Calculated properties

Formula & Space group & System & Functional & Remark & Result \\
\hline
BaCaBiBr(10-11) surface & No. 166 & d_slab = 4.5 Å & r²SCAN+rVV10 & - & E_vac − E_VBM 4.4 eV \\
Mg4Co & No. 87 & Cd_Mg, sublattice concentration 1/20 & DFT (r2SCAN) & - & electronic density of states near the Fermi level (within about 0.4 eV) 0.433 states/eV per atom \\
Hf3Ti3TeS5Se6 & No. 143 & distant pair & HSEsol & - & calculated largest spacing between adjacent energy levels near the Fermi level 0.380 eV; calculated highest occupied to lowest unoccupied eigenvalue gap 0.380 eV \\
MgTiCu4 & No. 123 & V_Cu[0] (14-fold site), 24-site supercell, all Δμ = 0 relative to the elemental phases & BLYP & doubtful: it includes the strain energy of another functional's geometry & ΔE_f 1.0 eV \\
Heusler GdCu2In(110) surface & - & d_slab = 9.3 Å & PET-OMat-S (machine-learned potential) & - & surface energy γ 1.0 J/m^2 \\
Ba2Au3CuAs4 & No. 21 & P_As (site 3 of 3), sublattice concentration 1/12 & hybrid DFT (HSE06) & - & substitution energy 0.1 eV \\
Ni5In & No. 65 & - & hybrid DFT (HSE06) & - & electronic density of states near the Fermi level (within about 0.2 eV) 0.274 states/eV per atom; spin polarisation of the electronic states near the Fermi level -11.05 %; largest on-site spin moment 0.847 μ_B \\
BaRhB & No. 129 & - & r²SCAN-L & - & electronic density of states near the Fermi level (within about 0.2 eV) 0.548 states/eV per atom \\
Rb3RhH6 & No. 225 & - & PET-OMat-S+D3(BJ) (machine-learned potential) & - & cell volume per atom 16 Å3/atom \\
FeSi & Pm-3m & Ta substituting for Fe, 1 in 16 & DFT-PBEsol & - & electronic density of states near the Fermi level (within about 0.4 eV) 0.465 states/eV per atom \\
MgZnGa & No. 12 & - & hybrid DFT (HSE06) & - & electronic density of states near the Fermi level (within about 0.2 eV) 0.250 states/eV per atom \\
CaZnPtGe2 & No. 119 & Sc_Ca, sublattice concentration 1/5 & PET-OMAD-S (machine-learned potential) & - & substitution energy 0.3 eV \\
ScGa2AlN4 & Amm2 & neutral Ga-on-Al antisite, 32-atom cell & hybrid DFT (HSE06) & - & calculated largest spacing between adjacent energy levels near the Fermi level 3.631 eV; calculated highest occupied to lowest unoccupied eigenvalue gap 3.631 eV \\
MgHgO2 & No. 166 & Bi_Hg, sublattice concentration 1/13 & hybrid DFT (HSE06) & - & calculated largest spacing between adjacent energy levels near the Fermi level 1.177 eV; calculated highest occupied to lowest unoccupied eigenvalue gap 0.873 eV; total magnetization of the cell 1 μ_B; largest on-site spin moment 0.299 μ_B \\
2H-tantalum diselenide & - & Sb_Se, sublattice concentration 1/16 & rVV10 & - & substitution energy 2.0 eV \\
Co3PdNi2 & No. 187 & - & vdW-DF2 & doubtful: it includes the strain energy of another functional's geometry & formation energy 0.2 eV/atom \\